{"formula": "(0001) surface of ruthenium with every fcc hollow occupied by one hydrogen atom", "case": "surface Ru atom (bonded to 2 H and 9 Ru; 0.1 Å below the adsorbate-free surface's top heavy atom) beside reacted NH (turned into NH2 (with H from the slab, on Ru)), coverage 0.99 per nm²", "xc": "r²SCAN+rVV10", "remark": "other products may be lower", "shortest Ru-H bond distance [angstrom]": 1.89, "largest bonded Ru–H distance [angstrom]": 1.90, "smallest bond length d(Ru–Ru) [angstrom]": 2.53, "length of the longest ruthenium–ruthenium bond [angstrom]": 2.70}